## Ir(111) + 1/4 ML O (fcc hollows, 2×2), band of the C-H stretch of CH bonded to two C and Ir (the higher in wavenumber of 2 such; 4 modes per cell) at the reacting site after the step RuCp2 → Ru(C5H5)* + C5H5*, 1.0 nm² cell
r2SCAN+rVV10 results
remark: such values missed their lab check in r2SCAN+rVV10; the product may have lower forms
minimum harmonic wavenumber among the band's modes: 3164 cm⁻¹
harmonic wavenumber of the highest mode in the band: 3194 cm⁻¹

## interstitial H in non-crystalline In-Hf oxide of metal ratio In:Hf = 5:1, 155-atom sample no. 3, Fermi level at the conduction band minimum, against ½H2
HSE06 results
remark: a learned potential made the glass; not checked against measurements; includes a lasting rearrangement of the glass
minimum E_form over sites (q = -1, hydroxyl next to 2 trapped electrons): 0.46 eV